Simulation summary

Calculations on HfZrN2Se (space group P-3m1) with r2SCAN yield a density ρ of 8.27 g/cm3, an E_hull (compound itself excluded from the hull) of 1 meV/atom and a cohesive energy Ec of 6.72 eV per atom.
Experimentally, K2Sn(OH)6 (R-3) has a density of 3.197 g/cm³ (trigonal). With r2SCAN+rVV10, we obtain for K2Sn(OH)6 (space group R-3) a density ρ of 3.26 g/cm3, an E_hull (compound itself excluded from the hull) of -35 meV/atom and a cohesive energy Ec of 3.92 eV per atom.
Calculations on AcNiSn (space group I4_1md) with r2SCAN yield a density ρ of 8.52 g/cm3, a cohesive energy Ec of 4.39 eV per atom and a N(EF) of 0.784 per eV per atom.
With r2SCAN, we obtain for RbInClF (space group Cc) a density ρ of 3.54 g/cm3 and a cohesive energy Ec of 3.31 eV per atom.
In the lab, Sn2P2S6 (Pc) shows a density of 3.574 g/cm³ (monoclinic, single crystal, calculated from X-ray cell). Calculations on Sn2P2S6 (space group Pc) with r2SCAN+rVV10 yield a density ρ of 3.50 g/cm3, an E_hull (compound itself excluded from the hull) of -26 meV/atom and a cohesive energy Ec of 3.68 eV per atom.
With r2SCAN, we obtain for MoRe (space group Pm-3m) a density ρ of 15.40 g/cm3, an E_hull (compound itself excluded from the hull) of 91 meV/atom, a cohesive energy Ec of 6.51 eV per atom and a N(EF) of 0.89 per eV per atom.
With r2SCAN, we obtain for KPt3Pb4 (space group R-3m) a density ρ of 9.92 g/cm3, a cohesive energy Ec of 3.92 eV per atom and a N(EF) of 0.343 per eV per atom.
With r2SCAN, we obtain for ScZrPS (space group P4/mmm) a density ρ of 4.55 g/cm3, a cohesive energy Ec of 5.79 eV per atom and a N(EF) of 0.477 per eV per atom.
In the lab, NaAlMo2O8 (C2/c) shows a density of 3.638 g/cm³ (monoclinic, theoretical density from crystal structure). Calculations on NaAlMo2O8 (space group C2/c) with r2SCAN yield a density ρ of 3.66 g/cm3, an E_hull (compound itself excluded from the hull) of -2 meV/atom and a cohesive energy Ec of 5.63 eV per atom.
With r2SCAN+rVV10, we obtain for SmTeF (space group P4/nmm) a density ρ of 7.71 g/cm3.
With r2SCAN+rVV10, we obtain for PdZr2Se2S4 (space group R-3m) a density ρ of 4.68 g/cm3, an E_hull (compound itself excluded from the hull) of 14 meV/atom and a cohesive energy Ec of 5.08 eV per atom.
With r2SCAN, we obtain for Zn3FeO4 (space group I-42m) a density ρ of 5.49 g/cm3, an E_hull (compound itself excluded from the hull) of 90 meV/atom and a cohesive energy Ec of 4.05 eV per atom.